At the GGA-PBEsol level, tetragonal ordered Hf$_{0.25}$Zr$_{0.75}$O$_2$ [I4/mmm] (remark: doubtful: it includes the strain energy of another functional's geometry) shows a formation energy of -3.54 eV/atom.
According to GGA-PBE, monoclinic ZrGeO$_4$ [P2$_1$] has a formation energy of -2.43 eV/atom.
At the LDA level, cubic LaSnAlTiO$_6$ [F$\bar{4}$3m] shows a formation energy of -3.10 eV/atom.
At the GGA-PBE level, trigonal CuSbSeTe [P3m1] shows a formation energy of -0.04 eV/atom.
At the MACE-MPA-0 (machine-learned potential) level, monoclinic MnCr$_2$S$_4$ [C2/m] shows a formation energy of -0.67 eV/atom.
According to PET-OMat-S+D3(BJ) (machine-learned potential), trigonal MgB$_2$Cl$_8$ [P$\bar{3}$m1] has a formation energy of -1.27 eV/atom.
According to PET-OMat-S (machine-learned potential), trigonal Ga$_2$InB$_3$N$_6$ [P3m1] has a formation energy of -0.23 eV/atom.
According to optB88-vdW, trigonal Zr$_3$Nb$_3$C$_4$ [P3m1] (remark: doubtful: it includes the strain energy of another functional's geometry) has a formation energy of -0.61 eV/atom.